DFT results

Rh2Nb in Cmmm, #65
functional: PBEsol
bulk modulus: 265 GPa

Al4Zr5La in P4/mmm, #123
functional: PET-OMat-S (machine-learned potential)
bulk modulus: 81 GPa

RhLa2 in R-3m, #166
functional: PBEsol
remark: doubtful: it relaxed to a cell whose proportions differ from the given one's by over 8%
bulk modulus: 28 GPa

Al2Ga2BAs5 in R3m, #160
functional: PET-OMat-S (machine-learned potential)
bulk modulus: 70 GPa

InRu2Zr in Fm-3m, #225
functional: PET-OMat-S (machine-learned potential)
bulk modulus: 170 GPa

NiHfZrSi3 in Amm2, #38
functional: PET-OMat-S (machine-learned potential)
bulk modulus: 121 GPa

WVSe3Te in P3m1, #156
functional: rVV10
bulk modulus: 45 GPa

LuAcS3 in Cmcm, #63
functional: PBEsol
bulk modulus: 77 GPa

Zn4BeMgS6 in P3m1, #156
functional: PET-OMat-S (machine-learned potential)
bulk modulus: 68 GPa

MoSi2-type Ti2Pd in I4/mmm
functional: r²SCAN
bulk modulus: 153 GPa

VGaBa2O6 in Fm-3m, #225
functional: PET-MAD-S 1.6 (machine-learned potential)
bulk modulus: 170 GPa

Al4CuNi2 in I4/mmm, #139
functional: PBEsol
bulk modulus: 138 GPa